* (1 1 1)-oriented Cu3Au-type MnNi3 surface, thickness t = 6.2 Å: DFT (PBEsol) net spin moment 1.34 μ_B/atom
* L12 Ni3Fe (Pm-3m), (111) surface, 8.2 Å film: WC net spin moment 1.22 μ_B/atom